compound; symmetry; system; method; remark; result
Sc2LiAgHf2Se8; Imm2; -; HSE; -; calculated bandgap energy 1.4 eV
FeMn2Pd2Ni3; P2/m; -; optB86b-vdW; "not the ground state; doubtful: it includes the strain energy of another functional's geometry"; formation energy from the elements 0.0 eV atom⁻¹
TiS3; P21/m; substitutional Zr on the Ti site, 1 in 8; LDA; doubtful: it includes the strain energy of another functional's geometry; energy of substitution -0.8 eV
CdMg3Zn2O6; Cm; -; MACE-MPA-0+D3(BJ) (machine-learned potential); -; volume per atom 13 A^3/atom
V2Mo; -; (110)-cut slab, about 11 Å thick, with Si for the outermost V; HSE; -; work function 4.2 eV
BaCeI4; C2/c; Sr substituting for Ba, 1 in 4; HSE; -; "total magnetization of the cell 5 μ_B; largest local spin magnetic moment μ_spin 1.154 μ_B"
Cs2ZrO3; Cmcm; neutral O interstitial, 36-atom cell, from the pure elements; AM05; doubtful: it includes the strain energy of another functional's geometry; formation energy -0.2 eV
Sc3RuAl3Sn2; P-62m; -; HSE; -; calculated bandgap energy 0.0 eV
RuNiSi; Pnma; (100) surface, 8.2 Å film; MACE-MPA-0 (machine-learned potential); -; E_surf 2.4 J/m^2
Ti6GeSi2; P31m; neutral vacant Ge site, 54-atom cell; HSE; -; D(E) averaged from about 0.4 eV below to about 0.4 eV above EF 0.462 states/eV per atom
V5W4Cr (110); P4/mmm; 6.4 Å film; GGA-PBEsol; -; D(E) averaged from about 0.2 eV below to about 0.2 eV above EF 1.169 states/eV per atom
Cr3Ga4; C2/m; substitutional Sb on the Cr site (next to 5 Cr and 7 Ga), 1 in 18; GGA-PBEsol; doubtful; "D(E) averaged from about 0.4 eV below to about 0.4 eV above EF 0.666 states/eV per atom; spin polarization near the Fermi level 1.85 %; total magnetization of the cell 2.456 μ_B; largest local spin magnetic moment μ_spin 1.434 μ_B"
Ta2NbMo8; C2/m; (001) surface, 13.7 Å film; r2SCAN+SOC; doubtful: it includes the strain energy of another functional's geometry; E_surf 3.5 J/m^2
MgCu4Sn; F-43m; Zn substituting for Sn, 1 in 4; PET-OMat-S (machine-learned potential); -; energy of substitution 0.3 eV
SrNbIr; P4/nmm; substitutional Zr on the Nb site, 1 in 8; vdW-DF-cx; -; D(E) averaged from about 0.4 eV below to about 0.4 eV above EF 0.827 states/eV per atom
MgTiF6; R-3; substitutional Bi on the Mg site, 1 in 4; GGA-PBEsol; -; "total magnetization of the cell 1 μ_B; largest local spin magnetic moment μ_spin 0.250 μ_B"